First-principles data

Compound, Theory, Remark, Result
reaction Mo(C6H6)* + O* → Mo* + cyclo[CH(O)CHCHCHCHCH]* on Mo(110), harmonic transition-state theory on optB88-vdW//rev-vdW-DF2, "the same calculation in rev-vdW-DF2 missed its lab check on barriers; only an estimate, as no saddle converged", "base-10 logarithm of the per-site forward rate constant in s⁻¹ at 200 °C and unit coverages -8.3; base-10 logarithm of the per-site forward rate constant in s⁻¹ at 300 °C and unit coverages -4.7; base-10 logarithm of the per-site forward rate constant in s⁻¹ at 400 °C and unit coverages -2.1; 300 °C reverse rate constant per site at unit coverages, log10(k/s⁻¹) 12.3"
the reaction cyclo[C(C(C)(CH3))CHCC(CH2)CHCH]* → cyclo[C(C(C)(CH3))CCC(CH2)CHCH]* + H* on Ru(0001), harmonic transition-state theory on optB88-vdW//rev-vdW-DF2, the same calculation in rev-vdW-DF2 missed its lab check on barriers, "log10 of the rate constant of the forward reaction in s⁻¹ at 200 °C 5.8; log10 of the rate constant of the forward reaction in s⁻¹ at 300 °C 7.2; log10 of the rate constant of the forward reaction in s⁻¹ at 400 °C 8.2; 300 °C reverse rate constant per site at unit coverages, log10(k/s⁻¹) 7.5"